Computed values

At the DFT (r2SCAN) level, NiAs-type TiSb in #194 shows an average phonon frequency of the Ti atoms of 200 1/cm and an average phonon frequency of the Sb atoms of 129 1/cm.
According to DFT (r2SCAN), HgCd3Te4 in P-4m2 has an average ion-clamped dielectric constant of 8.80, an isotropic average of the static dielectric tensor of 13.0, a mean polar phonon frequency of 16 meV and an average phonon energy ⟨ħω⟩ of 12 meV.
At the r2SCAN+rVV10 level, Ag2SiTe3 in Cmc21 (at 300 K) shows a lattice thermal conductivity of 0.53 W/m·K, a monoisotopic lattice thermal conductivity of 0.54 W/m·K, a κL at 100 nm grain size of 0.40 W/m·K, a phonon thermal diffusivity Dph of 0.41 mm²/s, a volumetric heat capacity at constant volume of 1.32 MJ/(m³ K) and a Cv-weighted anharmonic phonon linewidth as % of frequency of 6.5.
At the r2SCAN+U level, NaZr2VF11 in C2/m shows an enthalpy of formation of -3.74 eV/atom.